compound & space group & method & result & experimental value \\
\hline
Ti2GeSi3 & Pmma & r²SCAN & density 4.77 g cm⁻³; energy above the convex hull of competing phases 29 meV atom⁻¹; cohesion energy 5.05 eV atom⁻¹; total DOS at the Fermi energy 0.23 per eV per atom & - \\
L10 PtHg & - & r²SCAN & density 18.67 g cm⁻³; energy above the convex hull of competing phases 84 meV atom⁻¹; cohesion energy 3.08 eV atom⁻¹; total DOS at the Fermi energy 0.24 per eV per atom & - \\
monoclinic K2Zn2O3 & P2_1/c & r²SCAN & density 4.12 g cm⁻³; energy above the convex hull of competing phases 1 meV atom⁻¹; cohesion energy 3.43 eV atom⁻¹ & - \\
cubic MnCoPd2 & Fm-3m & r²SCAN & density 9.48 g cm⁻³; energy above the convex hull of competing phases 134 meV atom⁻¹; cohesion energy 4.25 eV atom⁻¹; total DOS at the Fermi energy 0.29 per eV per atom & - \\
monoclinic Cs3Li2SiAs3 & C2/m & optB86b-vdW & density 4.32 g cm⁻³; energy above the convex hull of competing phases -7 meV atom⁻¹ & - \\
tetragonal AgMg2AlS4 & I-42m & r2SCAN+rVV10 & density 2.98 g cm⁻³; energy above the convex hull of competing phases 22 meV atom⁻¹; cohesion energy 4.13 eV atom⁻¹ & - \\
orthorhombic Sr7Ru2O12 & Pbam & GGA-PBEsol & density 5.45 g cm⁻³; energy above the convex hull of competing phases 34 meV atom⁻¹ & - \\
tetragonal Ba2MgNb4O9 & P4/mmm & r²SCAN & density 6.17 g cm⁻³; energy above the convex hull of competing phases 187 meV atom⁻¹; cohesion energy 6.28 eV atom⁻¹; total DOS at the Fermi energy 0.18 per eV per atom & - \\
hexagonal Ba3Th3MoSb2 & P-62m & GGA-PBEsol & density 8.02 g cm⁻³; energy above the convex hull of competing phases 297 meV atom⁻¹; total DOS at the Fermi energy 0.82 per eV per atom & - \\
tetragonal MgAl2SnSb4 & I-4 & r2SCAN+rVV10 & density 4.50 g cm⁻³; energy above the convex hull of competing phases 21 meV atom⁻¹; cohesion energy 3.20 eV atom⁻¹ & - \\
Mo3PtN & Pm-3m & r²SCAN & density 12.16 g cm⁻³; energy above the convex hull of competing phases 65 meV atom⁻¹; cohesion energy 5.76 eV atom⁻¹; total DOS at the Fermi energy 0.73 per eV per atom & - \\
hexagonal BeZn3 & P6_3/mmc & r2SCAN+rVV10 & density 6.81 g cm⁻³; energy above the convex hull of competing phases 109 meV atom⁻¹; cohesion energy 2.13 eV atom⁻¹; total DOS at the Fermi energy 0.16 per eV per atom & - \\
monoclinic GaClF2 & P2_1/c & r2SCAN+rVV10 & density 3.50 g cm⁻³; energy above the convex hull of competing phases 50 meV atom⁻¹; cohesion energy 3.90 eV atom⁻¹ & - \\
Ti3BN & P21/m & r²SCAN & density 4.77 g cm⁻³; energy above the convex hull of competing phases 46 meV atom⁻¹; cohesion energy 6.18 eV atom⁻¹; total DOS at the Fermi energy 0.62 per eV per atom & - \\
Mo4PdAu3C2 & P-3m1 & r²SCAN & density 12.63 g cm⁻³; energy above the convex hull of competing phases 127 meV atom⁻¹; cohesion energy 5.20 eV atom⁻¹; total DOS at the Fermi energy 0.68 per eV per atom & - \\
monoclinic Ba7CuNb16O48 & Pm & r2SCANh & density 5.53 g cm⁻³; energy above the convex hull of competing phases 19 meV atom⁻¹ & - \\
triclinic Cu5Sn4 & P1 & r²SCAN & density 8.30 g cm⁻³; energy above the convex hull of competing phases 43 meV atom⁻¹; cohesion energy 3.57 eV atom⁻¹; total DOS at the Fermi energy 0.34 per eV per atom & - \\
cubic Tb3SbSe3 & I4_132 & r2SCAN+rVV10 & density 6.70 g cm⁻³; energy above the convex hull of competing phases 39 meV atom⁻¹ & - \\
Ag2TiS3 & P3 & r2SCAN+rVV10 & density 5.09 g cm⁻³; energy above the convex hull of competing phases 39 meV atom⁻¹; cohesion energy 4.19 eV atom⁻¹ & - \\
tetragonal AgSn4Se5 & I4/m & r2SCAN+rVV10 & density 6.46 g cm⁻³; energy above the convex hull of competing phases 35 meV atom⁻¹; cohesion energy 3.45 eV atom⁻¹; total DOS at the Fermi energy 0.29 per eV per atom & - \\
hexagonal HfNbC2 & P6_3/mmc & r²SCAN & density 10.38 g cm⁻³; energy above the convex hull of competing phases 56 meV atom⁻¹; cohesion energy 7.83 eV atom⁻¹; total DOS at the Fermi energy 0.57 per eV per atom & - \\
orthorhombic La4As2Se3 & Immm & r²SCAN & density 5.33 g cm⁻³; energy above the convex hull of competing phases 70 meV atom⁻¹; cohesion energy 5.29 eV atom⁻¹ & - \\
Y2Sc2HfN5 & R-3m & GGA-PBEsol & density 6.94 g cm⁻³; energy above the convex hull of competing phases 48 meV atom⁻¹; total DOS at the Fermi energy 0.13 per eV per atom & - \\
monoclinic Mg6ScZr5N12 & P2/m & r²SCAN & density 4.95 g cm⁻³; energy above the convex hull of competing phases 46 meV atom⁻¹; cohesion energy 5.72 eV atom⁻¹; total DOS at the Fermi energy 0.21 per eV per atom & - \\
La3V2N6 & I4/mmm & r²SCAN & density 6.58 g cm⁻³; cohesion energy 6.06 eV atom⁻¹; total DOS at the Fermi energy 0.25 per eV per atom & - \\
cubic Nb3Sb2Te5 & I-43m & r2SCAN+rVV10 & density 8.06 g cm⁻³; energy above the convex hull of competing phases -22 meV atom⁻¹; cohesion energy 4.34 eV atom⁻¹ & - \\
rhombohedral AgIn15Sn16O56 & R-3m & r²SCAN & density 7.16 g cm⁻³; energy above the convex hull of competing phases 116 meV atom⁻¹; cohesion energy 4.54 eV atom⁻¹ & - \\
monoclinic Ni2BeSi & P2_1 & r²SCAN & density 6.42 g cm⁻³; energy above the convex hull of competing phases -22 meV atom⁻¹; cohesion energy 4.96 eV atom⁻¹; total DOS at the Fermi energy 0.25 per eV per atom & - \\
tetragonal Sr2Sc7Hf2In3C3O2 & P4mm & r²SCAN & density 5.67 g cm⁻³; energy above the convex hull of competing phases 83 meV atom⁻¹; cohesion energy 5.44 eV atom⁻¹; total DOS at the Fermi energy 0.31 per eV per atom & - \\
monoclinic Al4(P2S6)3 & C2 & r2SCAN+rVV10 & density 2.53 g cm⁻³; energy above the convex hull of competing phases -15 meV atom⁻¹; cohesion energy 3.89 eV atom⁻¹ & - \\
rhombohedral Hf3N4 & R-3m & r2SCAN+rVV10 & density 11.79 g cm⁻³; energy above the convex hull of competing phases 76 meV atom⁻¹; cohesion energy 7.48 eV atom⁻¹ & Hf3N4 (cubic (c-Hf3N4), I-43d): density = 13.06 g/cm³ \\
orthorhombic TiAl2Ge & Cmcm & r²SCAN & density 4.52 g cm⁻³; energy above the convex hull of competing phases 161 meV atom⁻¹; cohesion energy 4.18 eV atom⁻¹; total DOS at the Fermi energy 0.57 per eV per atom & - \\